First-principles data

When the aqueous cleavage of the Ge-Ge bond of Ge(OGeH3)(GeH3)2-GeH3 (a cluster model of germanium under its native oxide) by HF (3 more waters included explicitly, 1 mol dm⁻³ etchant, proceeds directly with no adduct) is calculated with PBE0-D3(BJ)/SMD//B3LYP-D4 (remark: this method missed its lab check; the change with temperature is unreliable; ωB97M-V's barriers for Ge and SiGe are far above those from measured etch rates), the log10(k_Eyring/s⁻¹) per bond at 80 °C with 1 mol/L etchant is -9.8.
We ran LC-ωPBE-D3(BJ)/SMD//B3LYP-D4 on wet etching of the Si-N bond in SiF2-NH of the ring cluster SiF2NH(SiH2NH)3 (silicon nitride model) by HF and H3O⁺ (3 extra explicit H2O, [preassociated etchant] = 1 M, associative mechanism) (remark: this method missed its lab check; the change with temperature is unreliable; another path, with a much lower barrier, may be taken instead; ωB97M-V's Si-N barriers are far below those from measured etch rates) and found that its per-bond log10 TST rate (rate in s⁻¹) for 1 M preassociated etchant at T = 80 °C is 6.2.